Computed values

- slab model of the monoclinic HfO<sub>2</sub> (001) surface (P21/c, free-standing, 6 cation layers), 2×1 cell, bare, doped with 1 Al for Hf and 1 F for O per 53 Å² cell, dopants in the second cation layer: PBEsol on r2SCAN+rVV10 geometries (remark: not checked against measurements) E<sub>sol</sub> per Al (corundum + HF → monoclinic HfO<sub>2</sub> + H<sub>2</sub>O) 0.002 eV per Al, ΔE<sub>vac</sub>(doped) − ΔE<sub>vac</sub>(undoped) with ΔE<sub>vac</sub> taken as dopant-side face minus far face 0.01 eV